crystal  symmetry  case  method  remark  result
ordered Mg0.75Zn0.25Au  P4/mmm, #123  (110) face, 4.6 Å film  vdW-DF2  -  electronic density of states near the Fermi level (within about 0.2 eV) 0.329 states/eV per atom
Ag8Cu  P-1  (100) surface, 9.4 Å film  HSE  -  electronic density of states near the Fermi level (within about 0.2 eV) 0.225 states/eV per atom
Mg2Au9  C2/m, #12  (001) face, 6.2 Å film  WC  -  electronic density of states near the Fermi level (within about 0.2 eV) 0.311 states/eV per atom
VW2  I4/mmm, #139  -  r2SCAN+rVV10+SOC  -  electronic density of states near the Fermi level (within about 0.2 eV) 0.445 states/eV per atom; average Fermi velocity 6.529 10⁵ m/s
Ir4Rh4Ni  -  (110) thin film, about 11 Å thick (on the ordered crystal's own axes), with Pt for the outermost Ir  HISS  -  electronic density of states near the Fermi level (within about 0.2 eV) 0.811 states/eV per atom
Zr4AgZn  P4/mmm, #123  (110) face, 4.6 Å film  HSE  -  electronic density of states near the Fermi level (within about 0.2 eV) 0.971 states/eV per atom
HfVS2Se2  C2/m  sheet, 2 layers  HSE06+D3(BJ)  doubtful: the cells may be in different spin or electronic states, so their differences needn't come from the stated change  electronic density of states near the Fermi level (within about 0.2 eV) 0.073 states/eV per atom; degree of spin polarisation around E_F 41.37 %; highest spin moment of any atom 1.335 μB
MgLa2  P4/mmm, #123  (110) face, 7.9 Å film  HSE  -  electronic density of states near the Fermi level (within about 0.2 eV) 1.055 states/eV per atom
YNi4Ga2Al  R-3m, #166  -  GGA-PBEsol  -  electronic density of states near the Fermi level (within about 0.2 eV) 0.484 states/eV per atom
TaWN2  P3m1, #156  -  HSE03  -  electronic density of states near the Fermi level (within about 0.2 eV) 0.494 states/eV per atom
HfTi2Al2  -  (100) thin film, about 7 Å thick (on the ordered crystal's own axes), with Mg for the outermost Al  HSE12s  doubtful  electronic density of states near the Fermi level (within about 0.2 eV) 0.632 states/eV per atom
Y3PtZn2  P-3m1, #164  (10-10) face, 8.5 Å film  GGA-PBEsol  -  electronic density of states near the Fermi level (within about 0.2 eV) 0.783 states/eV per atom
V2Rh3  Immm, #71  (001) face, 20.6 Å film  r²SCAN  -  electronic density of states near the Fermi level (within about 0.2 eV) 1.024 states/eV per atom
CrRh3  I4/mmm, #139  (100) face, 5.6 Å film  GGA-PBEsol  doubtful  electronic density of states near the Fermi level (within about 0.2 eV) 1.347 states/eV per atom; degree of spin polarisation around E_F 22.87 %
MgPd6Zn5  Cmmm, #65  (010) face, 12.3 Å film  r²SCAN  -  electronic density of states near the Fermi level (within about 0.2 eV) 0.392 states/eV per atom
MnFePdNi  P3m1, #156  (11-20) face, 7.7 Å film  r²SCAN  -  electronic density of states near the Fermi level (within about 0.2 eV) 0.695 states/eV per atom; degree of spin polarisation around E_F -51.05 %; highest spin moment of any atom 4.082 μB